Computed values

[harmonic transition-state theory on rev-vdW-DF2] decomposition of surface-bound Al(N(CH₃)₂)(C5H5) into adsorbed Al(N(CH₃)₂) and cyclopentadienyl fragments on the (110) face of RuAl terminated by aluminum and ruthenium (remark: this method missed its lab check on barriers; an adsorbate's ring lies on the surface, and has nearly left its metal): log10 k_fwd (s⁻¹) at 200 °C = 10.8, log10 k_fwd (s⁻¹) at 300 °C = 11.6, log10 k_fwd (s⁻¹) at 400 °C = 12.1
[DD-RSH-CAM] zincblende zinc(II) sulfide [F4̄3m], point defect P(S) (remark: this method missed its lab check on levels): spectral width of the emission at T = 300 K (e⁻ capture, initial q = 0) = 0.41 eV
[r2SCAN] amorphous gallium-zinc oxide (2:1 Ga:Zn), Ga atom (with a share of the trapped electrons; neighbours O at 1.81, 1.96 and 1.99 Å; nearest metal Ga at 2.59 Å; 1.46 Å from the defect) at an O vacancy with one H 2.8 Å away (charge -1; as H on metal; the missing O was bonded to 2 Ga and 1 Zn; the metals nearest to the vacant site are Ga at 1.5 Å, Ga at 1.5 Å, Zn at 2.6 Å, Ga at 3.5 Å and Zn at 3.5 Å) (remark: not checked against measurements; a learned potential made the glass; metals trap two of the electrons; without the cell's charged background, about 0.2 eV higher per unit of positive charge; with the core hole its sign may differ): initial-state chemical shift of the Ga 1s binding energy from its mean in the defect-free film = -0.10 eV, change in the atom's initial-state Ga 1s binding energy on introducing the defect = -0.04 eV
[ωB97X-D3(BJ)] bimolecular oxidative-addition reaction between RhCl(CO)₂(g) and H₂S(g) producing RhH(SH)Cl(CO)₂(g): Hirshfeld charge on Rh in the product = 0.32 e
[transition-state theory on PBEsol] a single Fe adatom at a B step (with a triangular microfacet) of Pt(111) (remark: the same calculation in r2SCAN+rVV10 missed its lab check on barriers): single-path rate of terrace migration by hopping at 25 °C = 2.4e+08 s⁻¹, single-path rate of terrace migration by hopping at 100 °C = 1.7e+09 s⁻¹, single-path rate of terrace migration by hopping at 250 °C = 1.5e+10 s⁻¹, single-path rate of terrace migration by hopping at 400 °C = 4.9e+10 s⁻¹
[PBEsol on r2SCAN+rVV10 geometries] (0001)-oriented wurtzite Al₀.₆₇Sc₀.₃₃N between short-circuited titanium-terminated TiN(111) electrodes, 8 cation planes thick, ordered alloy with zigzag chains of the rarer cation, rock-salt TiN strained to fit the film, abrupt single-domain model, with 1/3 N removed and 1/3 O added for each outermost cation at its top interface, polarized toward the top interface (remark: not checked against measurements; the electrode is strained by up to 5.6%): change in electron barrier height at the top interface relative to the stoichiometric interface = -0.86 eV
[a mean-field microkinetic model on r2SCAN+rVV10//rev-vdW-DF2 (worse than guessing on published processes)] Ru(dmpd)2/purge/HCOOH/purge cycle for thermal ALD of Ru on Ru(0001), doses: 10 Pa for 2 s then 100 Pa for 10 s, with 5 s purges, dmpd: 2,4-dimethylpentadienyl (remark: this model missed its lab check; the model has no sink for the precursor's carbon, so any that stays limits growth; self-limited growth, with solid C favoured): net Ru gain per ALD cycle at a substrate temperature of 300 °C = 0.27 atoms/nm²
[r2SCAN molecular dynamics] H-passivated Si(110) (initially one H per top-layer Si) with HF added at a coverage of 0.8 nm⁻², recoil ejection of F from the surface, individual trajectory of fluorine recoiling perpendicularly outward from the very top of the slab, initial kinetic energy 7.243 eV, 1 F–Si bond to the surface, 0 K, 1.25 nm² cell: upward displacement of the F atom at 6.53 fs = 0.54 Å, upward displacement of the F atom at 14.21 fs = 1.06 Å, upward displacement of the F atom at 23.13 fs = 1.56 Å, upward displacement of the F atom at 33.63 fs = 2.04 Å, upward displacement of the F atom at 45.63 fs = 2.50 Å, upward displacement of the F atom at 60.63 fs = 3.00 Å